{"formula": "BaAs2B2O7", "sg": "R32, no. 155", "xc": "DD-PBE0", "calculated Eg (direct) [eV]": 6.646}